DFT results

Crystal; Space group; Case; Method; PBEsol rms displacement of Be along one axis at 298 K [Å]
cubic AlBeIrLi; F-43m; element: Be; PBEsol, harmonic; 0.106